DFT results

Calculations on a (100) slab of yttrium hafnium phosphide (Y2HfP3) in I4/mmm (11.6 Å thin film) with SevenNet-l3i5 (machine-learned potential) yield a surface formation energy of 1.19 J m⁻².
With r²SCAN, we obtain for the neutral Pt vacancy (V_{Pt}) (next to 4 In, 6 Pd and 2 Pt) in intermetallic PtPdIn in C2/m (36 atoms/cell) an electronic density of states near the Fermi level (within about 0.4 eV) of 0.326 states/eV per atom.
Calculations on a neutral V vacancy in MgVO2 in C2/m (32-atom cell) with optPBE-vdW (remark: doubtful: the moment doesn't fit the electron count, so bands are partly filled on this k-mesh) yield a calculated energy separation between the highest filled and lowest empty states of 0.000 eV.
With HSEsol, we obtain for the neutral C vacancy (V_{C}) (site 4 of 4) in GeSi3C3Sn in C2 (32 atoms/cell) a calculated maximum gap around the Fermi energy of 0.436 eV and a calculated energy separation between the highest filled and lowest empty states of 0.436 eV.
Calculations on an O substitutional on S (O_{S}) in Ni5GeS2 in I4/mmm (on 1 of 8 sublattice sites) with HSE06 yield a spin polarization near EF of 30.59 % and a maximum local spin moment of 0.861 μ_B.
Calculations on an Al substitutional on Ni (Al_{Ni}) (6-fold site) in intermetallic ScNi5 in P6/mmm (doped with 10% aluminum) with WC yield an electronic density of states near the Fermi level (within about 0.4 eV) of 1.042 states/eV per atom and a maximum local spin moment of 0.000 μ_B.
With HSE06, we obtain for a (11-20) film of ScAuIn (about 9 Å thick, with Mg for the outermost In) a calculated E_gap of 0.00 eV.
Calculations on Hf2SnSe5Te in Cm with MN15 (remark: doubtful) yield a calculated maximum gap around the Fermi energy of 1.932 eV and a calculated energy separation between the highest filled and lowest empty states of 1.932 eV.
With r2SCAN+D3(BJ), we obtain for NbPdTe2 in P21/c an electronic density of states near the Fermi level (within about 0.4 eV) of 0.441 states/eV per atom.
Calculations on the neutral Ge vacancy (V_{Ge}) in thorium platinum germanide (ThPt4Ge12) in Im-3 (34 atoms/cell) with r2SCAN+SOC yield an electronic density of states near the Fermi level (within about 0.4 eV) of 0.377 states/eV per atom.
With r²SCAN, we obtain for an Al substitutional on Cd (Al_{Cd}) (site 1 of 5) in cadmium zinc sulfide (Cd5ZnS6) in Pm (on 1 of 20 sublattice sites) a unit cell dimension a of 7.091 angstrom, a b-axis length of 4.090 angstrom, a lattice constant c of 10.04 angstrom, an average nearest-neighbor distance at the 4-coordinate dopant site of 2.307 angstrom and a ΔV/V (per-atom volumes) of -0.194 %.
Calculations on a (100) slab of strontium titanium nickel arsenide (SrTiNiAs2) in I-4m2 (3.9 Å thin film) with r²SCAN yield an electron affinity (EA) of 3.27 eV.
With HSE06, we obtain for Ca6Sn2NF in Fm-3m a calculated maximum gap around the Fermi energy of 0.611 eV and a calculated energy separation between the highest filled and lowest empty states of 0.611 eV.
With r2SCAN+rVV10, we obtain for a Zn substitutional on Zr (Zn_{Zr}) in baddeleyite (ZrO2) (on 1 of 8 sublattice sites) (remark: doubtful: it includes the strain energy of another functional's geometry) a substitutional energy of 11.04 eV.
With MS1, we obtain for intermetallic Pd4Ni in I4/mmm an electronic density of states near the Fermi level (within about 0.2 eV) of 1.033 states/eV per atom, a spin polarization near EF of -50.40 % and a maximum local spin moment of 1.162 μ_B.
Calculations on an Y substitutional on In (Y_{In}) in hexagonal InGaO3 (on 1 of 6 sublattice sites) with LDA (remark: doubtful: it includes the strain energy of another functional's geometry) yield a substitutional energy of -4.91 eV.